| Formula | System | Functional | Remark | Result |
|---|---|---|---|---|
| Pd on Ta's site in amorphous Ta40W35Si25 | mean over sites | PBEsol on r2SCAN geometries | not checked against measurements; a learned potential made the glass; only 2 sites gave a value; sites were chosen for an easy hop of the host's atom | attractive interaction energy with a neighbouring Ta vacancy (negative if repulsive) 0.11 eV; barrier to jump into a neighbouring Ta vacancy 0.48 eV; E_a(vacancy hop) − E_a(Ta self-hop), from barrier difference minus vacancy binding -0.51 eV |
| K substituted at the Ta position in non-crystalline Ta50Si20N30 | mean across local environments, one per site | r2SCAN meta-GGA | not checked against measurements; a learned potential made the glass; some hops differ from the host atom's; only 2 sites gave a value; sites were chosen for an easy hop of the host's atom | attractive interaction energy with a neighbouring Ta vacancy (negative if repulsive) 1.34 eV |
| Hf substituted at the Ta position in non-crystalline Ta40W35Si25 | mean across local environments, one per site | r2SCAN meta-GGA | not checked against measurements; a learned potential made the glass; only 2 sites gave a value; sites were chosen for an easy hop of the host's atom | attractive interaction energy with a neighbouring Ta vacancy (negative if repulsive) 0.32 eV; barrier to jump into a neighbouring Ta vacancy 0.61 eV; E_a(vacancy hop) − E_a(Ta self-hop), from barrier difference minus vacancy binding -0.65 eV |
| Pd substituted at the Ta position in non-crystalline TaB2 | mean across local environments, one per site | PBEsol on r2SCAN geometries | not checked against measurements; a learned potential made the glass; only 2 sites gave a value; sites were chosen for an easy hop of the host's atom | attractive interaction energy with a neighbouring Ta vacancy (negative if repulsive) 0.08 eV; E_a(vacancy hop) − E_a(Ta self-hop), from barrier difference minus vacancy binding -1.89 eV |
| Sb on Ta's site in amorphous Ru37Ta37N26 | mean over sites | r2SCAN meta-GGA | not checked against measurements; a learned potential made the glass; some hops differ from the host atom's; only 2 sites gave a value; sites were chosen for an easy hop of the host's atom | attractive interaction energy with a neighbouring Ta vacancy (negative if repulsive) 0.40 eV |
| P substituted at the Ta position in non-crystalline Ta40W35Si25 | mean across local environments, one per site | PBEsol on r2SCAN geometries | not checked against measurements; a learned potential made the glass; some hops differ from the host atom's; only 1 site gave a value; sites were chosen for an easy hop of the host's atom | attractive interaction energy with a neighbouring Ta vacancy (negative if repulsive) 0.21 eV; E_a(vacancy hop) − E_a(Ta self-hop), from barrier difference minus vacancy binding -0.36 eV |
| Zn on Ta's site in amorphous Cu50Ta50 | mean over sites | RPBE on r2SCAN geometries | not checked against measurements; a learned potential made the glass; only 2 sites gave a value; sites were chosen for an easy hop of the host's atom | attractive interaction energy with a neighbouring Ta vacancy (negative if repulsive) 0.04 eV; barrier to jump into a neighbouring Ta vacancy 0.21 eV |
| K substituted at the Ta position in non-crystalline TaN | mean across local environments, one per site | r2SCAN meta-GGA | not checked against measurements; a learned potential made the glass; some hops don't start from their lowest state; some hops differ from the host atom's; only 1 site gave a value; sites were chosen for an easy hop of the host's atom | attractive interaction energy with a neighbouring Ta vacancy (negative if repulsive) 0.85 eV |
| B substituted at the Ta position in non-crystalline TaC | mean across local environments, one per site | RPBE on r2SCAN geometries | not checked against measurements; a learned potential made the glass; some hops differ from the host atom's; sites were chosen for an easy hop of the host's atom | attractive interaction energy with a neighbouring Ta vacancy (negative if repulsive) 0.04 eV; E_a(vacancy hop) − E_a(Ta self-hop), from barrier difference minus vacancy binding -0.59 eV |
| V substituted at the Ta position in non-crystalline Ta40W35Si25 | mean across local environments, one per site | RPBE on r2SCAN geometries | not checked against measurements; a learned potential made the glass; only 2 sites gave a value; sites were chosen for an easy hop of the host's atom | attractive interaction energy with a neighbouring Ta vacancy (negative if repulsive) -0.19 eV; barrier to jump into a neighbouring Ta vacancy 0.73 eV; E_a(vacancy hop) − E_a(Ta self-hop), from barrier difference minus vacancy binding 0.09 eV |